Calculated properties

Sn5ZnS3Se3 (space group R3), on the lattice of Cd5ZnS3Se3 by DFT (LDA) => calculated band gap 0.00 eV
CuAuMg2 (space group P4/mmm) by hybrid DFT (HSE06) => calculated band gap 0.00 eV
half-Heusler IrZrAs by DFT (r2SCAN) => calculated band gap 0.65 eV
In5Si (space group P2/m) by DFT-PBEsol => calculated band gap 0.00 eV